Relaxed structures from a DFT study of C on S's site in Ge4SeS3 (P-1)

They can include metastable forms and reference structures, such as a clean host or a free molecule. Learned potentials proposed many of the starting structures, and made any amorphous part.

A periodic cell (CGe72S53Se18, charge +4), relaxed in r2SCAN+rVV10:
144
Lattice="6.8548 8.5378 -10.6638 6.9353 8.5062 10.6651 10.3842 -8.4173 -10.6642" pbc="T T T"
Se 17.783 0.833 -17.523
Ge 14.554 1.223 -17.386
Ge 13.078 4.727 -14.618
Ge 18.695 4.607 -14.536
Se 14.481 -3.28 -14.38
Ge 14.518 -0.674 -14.417
Se 13.275 2.201 -14.358
S 15.461 5.065 -14.318
S 21.117 5.08 -14.321
Se 18.742 1.94 -14.123
Ge 16.783 0.611 -13.146
S 11.519 -3.414 -12.26
S 10.295 2.241 -12.257
S 12.569 5.051 -12.252
S 13.783 -0.53 -12.165
S 18.303 5.09 -12.211
Ge 11.359 -1.025 -11.975
Ge 10.174 4.66 -11.991
Ge 15.906 4.89 -11.955
S 15.857 2.372 -11.933
Ge 12.51 7.475 -11.943
Ge 18.31 7.531 -11.912
Ge 13.469 1.87 -11.829
Ge 17.185 1.412 -9.829
Ge 9.265 -1.613 -9.477
Ge 10.485 -7.338 -9.39
Ge 8.094 4.02 -9.429
Ge 13.82 4.046 -9.39
Ge 19.706 4.09 -9.418
Ge 21.996 6.895 -9.38
Ge 12.879 -4.626 -9.339
Ge 11.578 1.202 -9.336
Ge 10.421 6.815 -9.333
Ge 16.196 6.827 -9.343
Ge 14.994 -1.505 -9.153
S 10.48 -4.911 -9.079
S 12.802 -2.107 -9.123
S 14.962 0.792 -9.09
S 17.293 3.681 -9.131
S 8.05 6.419 -9.075
S 19.608 6.481 -9.071
S 16.107 9.238 -9.05
S 21.885 9.307 -9.082
S 9.213 0.792 -9.027
S 11.465 3.614 -8.983
S 13.799 6.436 -9.013
S 10.314 9.208 -9.049
S 7.561 -4.913 -7.034
Se 9.811 -2.057 -6.992
S 6.382 0.701 -6.964
S 12.173 0.724 -6.973
S 5.181 6.378 -7.002
S 16.771 6.379 -6.997
Se 8.629 3.561 -6.865
Se 14.396 3.631 -6.921
Se 20.147 3.657 -6.92
S 10.989 6.373 -6.868
Se 13.209 9.268 -6.899
Se 18.974 9.315 -6.934
Ge 9.937 -4.59 -6.722
Ge 6.495 -1.711 -6.707
Ge 12.283 -1.66 -6.656
Ge 5.312 3.982 -6.708
Ge 16.917 3.975 -6.688
Ge 7.524 6.742 -6.749
Ge 19.139 6.786 -6.692
Ge 9.905 9.604 -6.693
Ge 15.743 9.619 -6.66
Ge 8.746 0.986 -6.634
Ge 14.517 1.144 -6.579
Ge 11.155 3.924 -6.587
Ge 13.415 6.765 -6.624
Ge 7.518 4.417 -4.562
Ge 9.939 7.304 -4.65
Ge 8.46 -1.067 -3.981
Ge 5.029 1.869 -3.986
Ge 10.847 1.854 -3.984
Ge 16.596 1.959 -3.954
Ge 13.096 4.635 -3.974
Ge 18.888 4.749 -3.973
Ge 15.459 7.564 -3.968
Ge 17.699 10.323 -3.967
Ge 14.233 13.226 -3.955
Ge 14.166 -1.032 -3.939
Ge 11.813 10.292 -3.94
Se 5.179 -0.667 -3.758
Se 16.709 -0.593 -3.797
Se 9.874 4.932 -3.75
Se 10.976 -0.695 -3.746
S 7.421 2.158 -3.711
S 13.219 2.227 -3.689
S 18.973 2.31 -3.691
Se 15.608 5.039 -3.746
S 12.055 7.898 -3.691
S 17.841 7.921 -3.665
Se 14.33 10.698 -3.744
S 16.608 13.572 -3.667
S 2.27 -0.643 -1.591
S 8.04 -0.638 -1.611
S 13.835 -0.608 -1.586
S 4.532 2.166 -1.621
S 10.348 2.173 -1.603
S 16.122 2.233 -1.589
S 12.692 5.024 -1.593
S 14.935 7.898 -1.582
S 11.513 10.742 -1.557
S 13.732 13.571 -1.601
S 6.732 5.012 -1.469
Ge 2.147 1.776 -1.347
Ge 7.953 1.796 -1.334
Ge 13.737 1.826 -1.314
Ge 4.38 4.54 -1.27
Ge 16.075 4.644 -1.251
Ge 12.572 7.425 -1.31
Ge 14.857 10.324 -1.265
Ge 11.354 13.189 -1.32
Ge 13.677 15.993 -1.302
Ge 10.316 4.573 -1.219
S 8.983 8.039 -1.069
Ge 9.241 10.408 -1.071
C 7.286 8.319 -0.728
Ge 6.616 6.606 0.026
Ge 11.641 1.144 1.239
Ge 10.59 6.872 1.151
Ge 5.851 1.055 1.271
Ge 13.982 3.986 1.273
Ge 12.922 9.639 1.339
Ge 8.242 3.662 1.372
S 11.583 3.568 1.553
S 13.84 6.421 1.564
S 10.544 9.244 1.606
S 12.696 12.066 1.607
S 5.827 3.471 1.658
S 8.181 6.145 1.666
S 7.583 9.176 3.198
S 2.97 3.454 3.724
S 8.758 3.479 3.711
Se 10.932 6.404 3.686
Se 5.197 6.367 3.776
Ge 11.145 3.881 3.933
Ge 9.866 9.534 3.901
Ge 5.356 3.756 4.011
Ge 7.667 6.942 4.022
Ge 9.612 7.442 6.716

A periodic cell (CGe72S53Se18, charge +3, atomic moments summing to 0.6 μB), relaxed in r2SCAN+rVV10 with forces of up to 0.10 eV/Å left:
144
Lattice="6.8548 8.5378 -10.6638 6.9353 8.5062 10.6651 10.3842 -8.4173 -10.6642" pbc="T T T"
Se 17.804 0.824 -17.55
Ge 14.565 1.237 -17.39
Ge 18.689 4.614 -14.567
Ge 13.086 4.713 -14.629
Ge 14.466 -0.678 -14.483
Se 14.492 -3.297 -14.388
Se 13.289 2.193 -14.34
S 15.466 5.049 -14.32
S 21.109 5.068 -14.338
Se 18.744 1.942 -14.213
Ge 16.778 0.582 -13.303
S 11.522 -3.43 -12.279
S 10.295 2.238 -12.263
S 12.568 5.045 -12.266
S 13.801 -0.547 -12.199
S 18.311 5.084 -12.229
Ge 11.377 -1.043 -11.978
S 15.908 2.333 -11.977
Ge 10.176 4.656 -12.002
Ge 15.923 4.863 -11.954
Ge 12.511 7.463 -11.957
Ge 18.31 7.525 -11.92
Ge 13.51 1.843 -11.806
Ge 17.291 1.443 -9.98
Ge 9.266 -1.625 -9.487
Ge 10.494 -7.344 -9.41
Ge 12.891 -4.634 -9.355
Ge 8.087 3.994 -9.43
Ge 13.853 4.029 -9.384
Ge 19.649 4.131 -9.412
Ge 21.995 6.905 -9.372
Ge 11.595 1.174 -9.33
Ge 10.446 6.786 -9.321
Ge 16.234 6.826 -9.319
Ge 15.016 -1.493 -9.215
S 10.488 -4.922 -9.097
S 12.815 -2.132 -9.149
S 14.956 0.777 -9.115
S 17.266 3.826 -9.137
S 8.067 6.399 -9.083
S 19.62 6.528 -9.052
S 10.336 9.185 -9.06
S 16.121 9.261 -9.062
S 21.896 9.315 -9.088
S 9.216 0.778 -9.044
S 11.484 3.591 -8.994
S 13.825 6.423 -9.017
S 7.569 -4.909 -7.044
Se 9.822 -2.072 -7.007
S 6.369 0.703 -6.99
S 12.17 0.701 -6.979
S 5.198 6.385 -7.002
S 16.764 6.447 -6.963
Se 8.628 3.55 -6.871
Se 14.402 3.606 -6.927
Se 20.134 3.682 -6.916
S 10.999 6.358 -6.87
Se 13.224 9.258 -6.904
Se 18.988 9.359 -6.925
Ge 7.543 6.733 -6.759
Ge 9.944 -4.595 -6.741
Ge 6.468 -1.701 -6.736
Ge 12.3 -1.683 -6.689
Ge 8.732 0.975 -6.659
Ge 14.55 1.099 -6.665
Ge 5.296 3.983 -6.72
Ge 16.929 4.014 -6.749
Ge 19.139 6.83 -6.673
Ge 9.923 9.591 -6.706
Ge 15.753 9.65 -6.686
Ge 11.162 3.907 -6.606
Ge 13.43 6.751 -6.636
Ge 9.936 7.298 -4.613
Ge 7.515 4.403 -4.54
Ge 8.464 -1.082 -3.988
Ge 14.158 -1.047 -3.959
Ge 10.849 1.848 -3.989
Ge 5.035 1.854 -4.007
Ge 16.609 1.942 -4.004
Ge 13.097 4.623 -3.977
Ge 18.903 4.734 -4
Ge 15.463 7.556 -3.979
Ge 11.828 10.28 -3.956
Ge 17.711 10.319 -3.968
Ge 14.213 13.213 -3.958
Se 5.179 -0.684 -3.779
Se 10.976 -0.703 -3.754
Se 16.699 -0.618 -3.804
Se 9.885 4.912 -3.761
S 7.433 2.138 -3.715
S 13.218 2.219 -3.691
S 18.984 2.294 -3.704
Se 15.602 5.032 -3.745
S 12.065 7.883 -3.697
S 17.843 7.917 -3.666
Se 14.341 10.686 -3.749
S 16.595 13.565 -3.68
S 2.261 -0.661 -1.614
S 8.041 -0.661 -1.619
S 13.833 -0.616 -1.599
S 4.524 2.13 -1.636
S 10.351 2.162 -1.607
S 16.128 2.216 -1.623
S 12.691 5.023 -1.597
S 14.945 7.885 -1.592
S 11.496 10.73 -1.577
S 13.722 13.548 -1.597
S 6.75 4.872 -1.46
Ge 2.14 1.756 -1.361
Ge 7.959 1.773 -1.33
Ge 13.745 1.82 -1.323
Ge 4.387 4.496 -1.278
Ge 16.082 4.623 -1.26
Ge 12.578 7.424 -1.307
S 9.033 7.965 -1.264
Ge 14.859 10.307 -1.268
Ge 11.332 13.173 -1.325
Ge 13.67 15.97 -1.308
Ge 10.313 4.57 -1.229
Ge 9.217 10.339 -1.138
C 7.309 8.195 -1.009
Ge 6.629 6.599 -0.094
Ge 10.507 6.919 1.091
Ge 11.649 1.165 1.241
Ge 5.874 1.05 1.269
Ge 8.239 3.728 1.343
Ge 13.982 3.994 1.262
Ge 12.84 9.643 1.317
S 11.587 3.587 1.547
S 13.843 6.422 1.541
S 8.141 6.218 1.623
S 10.461 9.275 1.608
S 12.682 12.073 1.595
S 5.829 3.466 1.65
S 7.58 9.195 3.485
Se 10.909 6.433 3.639
S 2.975 3.44 3.707
S 8.745 3.513 3.687
Se 5.204 6.364 3.727
Ge 11.125 3.922 3.923
Ge 5.359 3.778 3.998
Ge 9.873 9.547 3.98
Ge 7.675 6.971 4.139
Ge 9.614 7.429 6.696

A periodic cell (CGe32S23Se8), relaxed in r2SCAN+rVV10 with forces of up to 0.21 eV/Å left:
64
Lattice="2.3529 -11.3034 -0.0003 -11.5463 -0.0593 -0.0006 -3.515 2.8268 -10.6645" pbc="T T T"
Ge -6.885 -7.443 -9.473
Ge -8.055 -1.773 -9.465
Ge -2.273 -1.781 -9.458
Ge -1.072 -7.451 -9.367
Ge -10.288 -4.66 -9.351
Ge -4.505 -4.647 -9.368
Ge -11.48 1.006 -9.357
Ge -5.705 1.026 -9.343
S -9.27 -7.878 -9.079
S -3.445 -7.875 -9.051
S -6.901 -5.026 -9.085
S -10.421 -2.227 -9.109
S -4.639 -2.215 -9.14
S -13.902 0.585 -9.077
S -8.108 0.652 -9.088
S -12.678 -5.088 -9.044
Se -6.382 -7.8 -6.956
S -9.754 -5.06 -7.003
S -3.999 -5.039 -7.002
Se -7.549 -2.156 -6.982
Se -1.782 -2.145 -6.956
S -10.98 0.609 -6.994
S -5.175 0.589 -7.005
Se -0.595 -7.826 -6.858
Ge -5.018 -1.834 -6.753
Ge -2.824 0.979 -6.756
Ge -9.603 -7.466 -6.703
Ge -3.864 -7.452 -6.671
Ge -7.384 -4.672 -6.715
Ge -1.634 -4.657 -6.712
Ge -10.813 -1.799 -6.736
Ge -8.602 0.985 -6.708
Ge -3.224 -0.472 -4.261
Ge -7.706 -6.761 -3.998
Ge -5.163 -3.937 -4.027
Ge -11.103 -3.835 -3.982
Ge -9.002 -1.069 -4.02
Ge -9.895 -9.469 -3.908
Ge -2.155 -6.311 -3.94
Se -11.11 -6.337 -3.763
Se -6.525 -0.748 -3.792
Ge -3.369 -9.661 -3.713
S -7.503 -9.151 -3.692
Se -5.217 -6.456 -3.716
S -2.739 -3.909 -3.739
S -8.72 -3.47 -3.719
Se -12.279 -0.666 -3.747
C -1.592 -10.368 -2.965
S -3.812 -0.487 -1.776
S -5.743 -3.537 -1.668
S -4.543 -9.242 -1.555
S -8.14 -6.291 -1.639
S -0.003 -3.463 -1.599
S -9.404 -0.667 -1.638
S 1.273 -9.051 -1.544
S -2.322 -6.422 -1.513
Ge -6.983 -9.561 -1.354
Ge -8.158 -3.89 -1.389
Ge -1.113 -9.366 -1.285
Ge -10.49 -6.685 -1.278
Ge -2.384 -3.963 -1.335
Ge -6.105 -1.168 -1.324
Ge -0.214 -1.036 -1.264
Ge -4.696 -6.848 -1.191

A periodic cell (CGe32S23Se8), relaxed in r2SCAN+rVV10 with forces of up to 0.27 eV/Å left:
64
Lattice="2.3529 -11.3034 -0.0003 -11.5463 -0.0593 -0.0006 -3.515 2.8268 -10.6645" pbc="T T T"
Ge -6.835 -7.462 -9.399
Ge -1.07 -7.376 -9.389
Ge -10.306 -4.632 -9.376
Ge -4.501 -4.623 -9.389
Ge -8.032 -1.794 -9.418
Ge -2.275 -1.737 -9.441
Ge -11.469 1.018 -9.393
Ge -5.677 1.037 -9.355
S -9.248 -7.862 -9.137
S -3.424 -7.852 -9.064
S -12.71 -5.018 -9.072
S -6.898 -5.05 -9.079
S -10.406 -2.215 -9.094
S -4.633 -2.183 -9.092
S -13.873 0.638 -9.056
S -8.069 0.625 -9.049
S -9.766 -5.035 -7.029
S -4.002 -5.007 -7.008
S -10.935 0.629 -7.033
S -5.154 0.63 -6.999
Se -6.334 -7.8 -6.898
Se -0.584 -7.724 -6.902
Se -7.517 -2.17 -6.941
Se -1.786 -2.066 -6.94
Ge -9.58 -7.437 -6.737
Ge -3.801 -7.413 -6.669
Ge -7.396 -4.691 -6.709
Ge -1.643 -4.609 -6.696
Ge -10.811 -1.772 -6.727
Ge -4.997 -1.794 -6.723
Ge -8.574 0.979 -6.716
Ge -2.821 1.053 -6.74
Ge -10.636 -9.551 -4.267
Ge -4.662 -9.427 -4.012
Ge -7.56 -6.947 -3.969
Ge -5.341 -3.884 -3.999
Ge -11.207 -3.752 -3.982
Ge -8.961 -1.161 -3.962
Ge -3.182 -1.137 -3.911
Se -10.996 -6.228 -3.777
Se -6.504 -0.646 -3.79
Se -5.111 -6.359 -3.676
S -8.8 -3.564 -3.709
S -2.966 -3.546 -3.682
Se -12.286 -0.637 -3.749
S -7.105 -9.314 -3.649
Ge -1.612 -7.439 -3.648
C -0.543 -9.021 -2.893
S 0.959 -8.858 -1.814
S -5.878 -3.496 -1.652
S -4.379 -9.187 -1.599
S -8.062 -6.405 -1.619
S -0.091 -3.352 -1.599
S -9.283 -0.77 -1.567
S -2.221 -6.349 -1.497
S -3.596 -0.81 -1.544
Ge -8.23 -3.98 -1.377
Ge -6.821 -9.662 -1.253
Ge -10.448 -6.551 -1.319
Ge -2.449 -3.91 -1.324
Ge -6.006 -1.114 -1.301
Ge -0.162 -0.946 -1.262
Ge -1.394 -9.724 -1.216
Ge -4.562 -6.773 -1.162

A periodic cell (CGe32S23Se8, charge +4), relaxed in HSE06 with forces of up to 0.25 eV/Å left:
64
Lattice="2.3529 -11.3034 -0.0003 -11.5463 -0.0593 -0.0006 -3.515 2.8268 -10.6645" pbc="T T T"
Ge -4.837 -4.365 -9.843
Ge -12.629 -7.262 -9.668
Ge -13.796 -1.765 -9.553
Ge -8.143 -1.766 -9.462
Ge -10.326 -4.576 -9.386
Ge -5.699 0.824 -9.423
Ge -11.403 0.938 -9.445
S -9.13 -7.878 -9.258
Ge -6.948 -7.252 -9.242
S -7.031 -4.959 -9.171
S -4.673 -2.098 -9.246
S -13.817 0.661 -9.217
S -3.4 -8.002 -9.083
S -12.668 -4.927 -9.053
S -10.48 -2.174 -9.054
S -8.109 0.631 -9.072
S -4.082 -4.962 -7.564
Se -0.586 -7.767 -7.094
S -5.139 0.603 -7.104
Se -6.362 -7.785 -6.979
S -9.781 -5.053 -7.036
Se -7.554 -2.13 -6.984
S -10.851 0.58 -6.963
Se -1.778 -2.122 -6.95
Ge -2.773 1.047 -6.903
Ge -9.671 -7.428 -6.813
Ge -1.807 -4.681 -6.77
Ge -5.034 -1.807 -6.807
Ge -3.91 -7.186 -6.735
Ge -10.763 -1.881 -6.664
Ge -8.432 0.928 -6.702
Ge -7.439 -4.629 -6.626
Ge -9.536 -9.809 -4.779
Ge -2.821 -1.283 -4.609
Ge -5.358 -3.791 -4.054
Ge -8.809 -1.113 -4.081
Ge -7.725 -6.788 -4.042
Ge -11.245 -4.014 -3.976
Ge -3.85 -9.258 -3.857
Se -11.97 -0.9 -3.9
S -7.413 -9.191 -3.825
Se -5.221 -6.329 -3.828
S -8.822 -3.562 -3.783
S -2.947 -3.572 -3.819
Se -6.279 -0.546 -3.809
Se 0.281 -6.638 -3.552
Ge -1.641 -7.929 -2.522
S -8.056 -6.335 -1.686
S -5.849 -3.486 -1.713
S -9.198 -0.734 -1.713
S -4.629 -9.083 -1.629
S -0.088 -3.461 -1.638
Ge -6.987 -9.642 -1.456
Ge -8.216 -3.899 -1.477
S -3.64 -0.631 -1.521
Ge -2.506 -3.658 -1.442
Ge -11.58 -1.105 -1.361
Ge -5.998 -1.098 -1.376
Ge -4.951 -6.674 -1.294
S -2.58 -6.163 -1.341
Ge -10.356 -6.583 -1.228
S 0.929 -8.875 -1.081
C -0.775 -8.602 -0.739
Ge -1.423 -10.336 -0.051

A periodic cell (CGe32S23Se8, charge +3, net moment 1 μB), relaxed in HSE06:
64
Lattice="2.3529 -11.3034 -0.0003 -11.5463 -0.0593 -0.0006 -3.515 2.8268 -10.6645" pbc="T T T"
Ge -4.71 -4.33 -10.002
Ge -12.688 -7.215 -9.712
Ge -2.37 -1.631 -9.51
Ge -10.358 -4.588 -9.366
Ge -8.113 -1.797 -9.418
Ge -5.637 0.814 -9.385
Ge -11.401 0.943 -9.416
S -9.102 -7.89 -9.26
Ge -6.914 -7.249 -9.28
S -7.003 -4.984 -9.195
S -4.749 -1.867 -9.178
S -13.815 0.719 -9.178
S -3.416 -7.928 -9.102
S -8.067 0.597 -9.06
S -12.712 -4.898 -9.045
S -10.468 -2.183 -9.042
S -4.084 -4.911 -7.347
Se -0.582 -7.718 -7.11
Se -6.334 -7.797 -7.008
S -9.761 -5.054 -7.032
Se -7.546 -2.152 -6.951
S -5.161 0.721 -7.036
Se -1.796 -2.087 -6.932
S -10.84 0.591 -6.95
Ge -2.787 1.116 -6.863
Ge -9.669 -7.42 -6.821
Ge -5.034 -1.71 -6.801
Ge -3.892 -7.138 -6.696
Ge -7.378 -4.671 -6.715
Ge -1.801 -4.654 -6.71
Ge -10.78 -1.87 -6.665
Ge -8.409 0.937 -6.705
Ge -9.538 -9.797 -4.742
Ge -2.85 -1.268 -4.586
Ge -5.358 -3.827 -4.081
Ge -8.819 -1.127 -4.072
Ge -7.719 -6.796 -4.033
Ge -11.256 -4.008 -3.976
Ge -3.913 -9.274 -3.893
Se -11.985 -0.892 -3.883
S -7.412 -9.195 -3.798
Se -5.213 -6.359 -3.792
S -8.841 -3.571 -3.758
S -2.956 -3.563 -3.795
Se -6.29 -0.575 -3.801
Se 0.267 -6.643 -3.603
Ge -1.654 -7.984 -2.635
S -8.082 -6.346 -1.678
S -5.872 -3.524 -1.731
S -9.212 -0.741 -1.7
S -4.604 -9.107 -1.629
S -0.102 -3.459 -1.628
Ge -8.238 -3.915 -1.454
S -3.628 -0.777 -1.521
Ge -6.967 -9.653 -1.427
S -2.541 -6.202 -1.385
Ge -2.514 -3.678 -1.414
Ge -5.996 -1.153 -1.371
Ge -11.599 -1.094 -1.352
Ge -10.385 -6.648 -1.253
S 0.968 -8.957 -1.231
Ge -4.912 -6.704 -1.25
C -0.764 -8.746 -0.96
Ge -1.405 -10.387 -0.131

A periodic cell (CGe32S23Se8, charge +2), relaxed in HSE06:
64
Lattice="2.3529 -11.3034 -0.0003 -11.5463 -0.0593 -0.0006 -3.515 2.8268 -10.6645" pbc="T T T"
Ge -4.743 -4.699 -9.587
Ge -6.904 -7.377 -9.464
Ge -2.219 -1.84 -9.454
Ge -5.792 0.96 -9.482
Ge -1.027 -7.508 -9.387
Ge -10.304 -4.676 -9.357
Ge -8.094 -1.799 -9.42
Ge -11.426 0.992 -9.387
S -4.646 -2.328 -9.256
S -3.392 -7.99 -9.136
S -9.228 -7.886 -9.078
S -12.669 -5.147 -9.078
S -7.028 -4.984 -9.067
S -10.457 -2.248 -9.084
S -13.821 0.539 -9.144
S -8.129 0.644 -9.101
S -4.031 -5.131 -7.321
S -5.148 0.496 -7.232
Se -6.374 -7.803 -7.013
S -9.786 -5.084 -7.009
S -10.947 0.577 -7.041
Se -0.546 -7.906 -6.892
Se -1.802 -2.202 -6.947
Se -7.575 -2.126 -6.925
Ge -3.864 -7.482 -6.787
Ge -1.715 -4.743 -6.786
Ge -5.05 -1.875 -6.85
Ge -2.787 0.855 -6.83
Ge -9.564 -7.48 -6.707
Ge -7.431 -4.65 -6.66
Ge -10.811 -1.828 -6.728
Ge -8.579 0.978 -6.727
Ge -9.89 -9.562 -4.06
Ge -1.68 -7.037 -4.134
Ge -2.967 -1.13 -4.052
Ge -7.711 -6.691 -4
Ge -11.049 -3.84 -3.967
Ge -8.773 -0.982 -3.957
Ge -5.255 -3.748 -3.892
Se -5.202 -6.294 -3.767
S -7.588 -9.113 -3.695
Se -10.88 -6.394 -3.679
Se -12.04 -0.776 -3.742
Se -6.246 -0.465 -3.664
S -8.682 -3.423 -3.641
Ge -3.855 -9.19 -3.544
S -2.872 -3.442 -3.471
C -2.135 -8.439 -2.602
S -2.47 -6.9 -1.736
S 1.196 -9.142 -1.615
S -8.046 -6.313 -1.602
S 0.069 -3.456 -1.556
S -5.781 -3.416 -1.569
S -9.226 -0.611 -1.595
S -3.468 -0.469 -1.613
S -4.909 -9.052 -1.445
Ge -7.221 -9.525 -1.319
Ge -1.044 -9.508 -1.348
Ge -4.853 -6.692 -1.269
Ge -8.16 -3.863 -1.304
Ge -10.378 -6.771 -1.218
Ge -11.542 -1.094 -1.234
Ge -5.862 -0.99 -1.234
Ge -2.208 -3.847 -1.121

A periodic cell (CGe32S23Se8, charge +1, net moment 1 μB), relaxed in HSE06 with forces of up to 0.16 eV/Å left:
64
Lattice="2.3529 -11.3034 -0.0003 -11.5463 -0.0593 -0.0006 -3.515 2.8268 -10.6645" pbc="T T T"
Ge -6.837 -7.418 -9.383
Ge -1.109 -7.409 -9.385
Ge -10.318 -4.618 -9.373
Ge -8.023 -1.777 -9.362
Ge -2.256 -1.791 -9.414
Ge -11.425 1.024 -9.36
Ge -4.5 -4.676 -9.291
Ge -5.692 1.005 -9.314
S -12.705 -5.072 -9.056
S -4.618 -2.267 -9.066
S -10.419 -2.21 -9.052
S -13.821 0.576 -9.095
S -9.223 -7.863 -9.03
S -3.44 -7.893 -9.002
S -6.899 -4.999 -9.041
S -8.069 0.653 -9.016
S -3.974 -5.077 -6.95
S -9.778 -5.039 -7.041
S -10.933 0.619 -7.01
S -5.101 0.575 -7.024
Se -0.5 -7.887 -6.868
Se -6.369 -7.782 -6.885
Se -7.535 -2.13 -6.875
Se -1.755 -2.144 -6.908
Ge -2.717 0.853 -6.756
Ge -3.877 -7.459 -6.654
Ge -9.522 -7.418 -6.684
Ge -7.421 -4.654 -6.684
Ge -1.607 -4.679 -6.697
Ge -10.779 -1.784 -6.697
Ge -5.013 -1.818 -6.712
Ge -8.571 0.991 -6.661
Ge -1.676 -7.013 -4.585
Ge -9.982 -9.501 -4
Ge -7.702 -6.737 -3.952
Ge -5.314 -3.913 -4.013
Ge -11.158 -3.77 -3.961
Ge -2.984 -1.229 -4.044
Ge -8.762 -1.003 -3.936
Se -10.922 -6.324 -3.822
S -2.914 -3.626 -3.789
Se -12.04 -0.725 -3.791
Ge -3.932 -9.279 -3.711
Se -5.175 -6.433 -3.651
Se -6.181 -0.537 -3.717
S -7.648 -9.137 -3.643
S -8.776 -3.424 -3.648
C -2.147 -8.423 -3.191
S -2.301 -7.134 -1.929
S 0.994 -9.05 -1.656
S -5.833 -3.53 -1.66
S -8.16 -6.289 -1.614
S -0.145 -3.363 -1.594
S -3.236 -1.072 -1.604
S -9.223 -0.631 -1.586
Ge -1.387 -9.428 -1.526
S -4.818 -9.163 -1.526
Ge -2.572 -3.448 -1.388
Ge -7.178 -9.556 -1.303
Ge 0.986 -6.655 -1.331
Ge -8.219 -3.873 -1.326
Ge -5.654 -1.158 -1.257
Ge -11.595 -1.044 -1.297
Ge -4.612 -6.834 -1.189

A periodic cell (CGe32S23Se8), relaxed in HSE06 with forces of up to 0.14 eV/Å left:
64
Lattice="2.3529 -11.3034 -0.0003 -11.5463 -0.0593 -0.0006 -3.515 2.8268 -10.6645" pbc="T T T"
Ge -6.821 -7.4 -9.409
Ge -1.075 -7.434 -9.367
Ge -8.023 -1.769 -9.414
Ge -2.246 -1.777 -9.416
Ge -11.432 1.007 -9.363
Ge -10.295 -4.66 -9.345
Ge -4.532 -4.628 -9.347
Ge -5.669 1.045 -9.336
S -9.187 -7.874 -9.078
S -10.392 -2.233 -9.065
S -4.616 -2.208 -9.085
S -13.828 0.585 -9.107
S -8.062 0.649 -9.067
S -3.425 -7.861 -9.024
S -12.677 -5.078 -9.045
S -6.927 -4.994 -9.03
S -9.758 -5.062 -6.997
S -3.992 -5.016 -7.007
S -10.921 0.604 -7.016
S -5.121 0.618 -7.008
Se -6.346 -7.803 -6.931
Se -0.541 -7.82 -6.892
Se -7.52 -2.145 -6.926
Se -1.742 -2.144 -6.927
Ge -2.746 0.959 -6.75
Ge -9.578 -7.459 -6.712
Ge -3.833 -7.417 -6.654
Ge -7.392 -4.674 -6.676
Ge -1.625 -4.686 -6.68
Ge -10.775 -1.796 -6.707
Ge -5.005 -1.782 -6.722
Ge -8.539 0.978 -6.7
Ge -9.852 -9.584 -4.063
Ge -3.009 -1.162 -4.071
Ge -11.064 -3.945 -3.968
Ge -5.311 -3.857 -3.957
Ge -8.788 -1.126 -3.97
Ge -3.896 -9.443 -3.897
Ge -1.932 -6.966 -3.851
Ge -7.701 -6.764 -3.94
Se -12.06 -0.805 -3.753
S -7.548 -9.17 -3.652
Se -10.936 -6.472 -3.724
Se -5.183 -6.383 -3.72
S -8.689 -3.539 -3.657
S -2.923 -3.519 -3.671
Se -6.28 -0.728 -3.725
C -2.063 -8.894 -3.318
Ge -1.068 -9.695 -2.028
S 1.098 -9.169 -1.655
S -3.45 -0.622 -1.651
S -4.694 -9.152 -1.615
S -8.081 -6.356 -1.57
S -2.346 -6.257 -1.56
S -5.767 -3.522 -1.584
S 0.01 -3.541 -1.605
S -9.199 -0.706 -1.605
Ge -7.02 -9.588 -1.302
Ge -10.467 -6.745 -1.269
Ge -8.168 -3.926 -1.311
Ge -2.408 -3.875 -1.316
Ge -11.553 -1.188 -1.251
Ge -5.871 -1.102 -1.273
Ge -4.708 -6.739 -1.237

A periodic cell (CGe32S23Se8, charge -1, net moment 1 μB), relaxed in HSE06:
64
Lattice="2.3529 -11.3034 -0.0003 -11.5463 -0.0593 -0.0006 -3.515 2.8268 -10.6645" pbc="T T T"
Ge -6.88 -7.428 -9.469
Ge -2.261 -1.698 -9.51
Ge -11.51 0.997 -9.488
Ge -10.256 -4.694 -9.354
Ge -4.529 -4.558 -9.397
Ge -7.981 -1.793 -9.4
Ge -1.048 -7.502 -9.307
S -13.854 0.608 -9.269
Ge -5.579 1.021 -9.175
S -9.248 -7.885 -9.079
S -12.631 -5.131 -9.057
S -6.913 -5.006 -9.088
S -10.355 -2.27 -9.088
S -4.633 -2.135 -9.05
S -8 0.622 -9.052
S -3.407 -7.877 -9.022
S -10.952 0.597 -7.115
Se -6.352 -7.808 -6.968
S -9.713 -5.102 -7.005
S -3.976 -5.002 -7.042
Se -1.757 -2.071 -7.011
Se -7.483 -2.169 -6.916
Se -0.561 -7.746 -6.782
S -5.175 0.645 -6.79
Ge -9.589 -7.518 -6.697
Ge -3.853 -7.39 -6.683
Ge -7.35 -4.702 -6.722
Ge -1.61 -4.608 -6.699
Ge -10.813 -1.768 -6.745
Ge -4.96 -1.741 -6.658
Ge -8.598 0.96 -6.713
Ge -1.01 -9.812 -5.285
Ge -9.879 -9.658 -3.994
Ge -3.979 -9.434 -4.028
Ge -1.95 -6.942 -4.036
Ge -7.682 -6.795 -3.999
Ge -11.057 -3.943 -4.013
Ge -5.307 -3.868 -4.003
Ge -8.815 -1.149 -4.011
Ge -2.951 -1.104 -4
C -1.984 -8.993 -3.766
Se -10.949 -6.459 -3.774
Se -5.168 -6.4 -3.767
Se -6.326 -0.731 -3.774
S -7.535 -9.204 -3.725
S -8.681 -3.557 -3.692
S -2.919 -3.495 -3.743
Se -12.065 -0.81 -3.684
Ge -1.443 -9.4 -1.825
S 1.047 -9.168 -1.764
S -3.507 -0.557 -1.772
S -4.615 -9.172 -1.628
S -8.059 -6.386 -1.638
S -2.316 -6.315 -1.643
S 0.03 -3.608 -1.64
S -5.75 -3.536 -1.641
S -9.156 -0.714 -1.622
Ge -6.991 -9.598 -1.367
Ge -8.138 -3.969 -1.35
Ge -2.38 -3.912 -1.385
Ge -10.453 -6.837 -1.322
Ge -4.666 -6.767 -1.267
Ge -5.821 -1.101 -1.33
Ge -11.424 -1.313 -0.991
